Simulation summary

At the vdW-DF-cx level, K₂LaYTe₄ (No. 10) shows a formation energy from the elements of -1.5 eV atom⁻¹.
At the DFT-r2SCAN level, LaPtIn3 (I4mm) (+2% biaxial strain in the (001) plane, other dimensions held) shows a lowest optical phonon frequency at Γ (imaginary shown as negative) of 23.16 1/cm.